Task: estimate the DFT-PBEsol result for monoclinic HgZn3S3Se [Cm, #8].
Answer: cell volume per atom 21.4 Å^3/atom

Q: What does hybrid DFT (HSE06) give for hexagonal MgHfNi [P-62m, #189]?
A: The cell volume per atom is 16.9 Å^3/atom.